{"compound": "Cs8BiTa7Si8S40", "space_group": "No. 1", "method": "HSEsol", "computed energy gap including spin-orbit interaction [eV]": 0.90, "crystal density [g/cc]": 4.03, "energy above the convex hull of competing phases [meV atom⁻¹]": 41}
{"compound": "RbBaZrNbO6", "space_group": "No. 131", "method": "r2SCAN", "crystal density [g/cc]": 5.94, "energy above the convex hull of competing phases [meV atom⁻¹]": 7, "cohesion energy [eV/atom]": 6.37}
{"compound": "MnAl", "space_group": "Pmma", "method": "r2SCAN", "total magnetic moment per atom [Bohr magnetons per atom]": 0.00}
{"compound": "SiS2", "space_group": "No. 137", "method": "r2SCAN", "total magnetic moment per atom [Bohr magnetons per atom]": 0.00}
{"compound": "ReIrGa5Si", "space_group": "C2/m", "method": "r2SCAN", "G [GPa]": 64, "Young's modulus of elasticity [GPa]": 165}
{"compound": "tantalum selenide Ta3Se", "space_group": "No. 129", "method": "r2SCAN+rVV10", "bulk modulus B0 [GPa]": 95}
{"compound": "Ra5Hg3Sb", "space_group": "Cmmm", "system": "no spin", "method": "r2SCAN+D4", "atomic volume [Å³ per atom]": 42.4}
{"compound": "magnesium beryllium nitride Mg7Be16N15", "space_group": "No. 162", "method": "r2SCAN", "G [GPa]": 153, "Young's modulus of elasticity [GPa]": 362}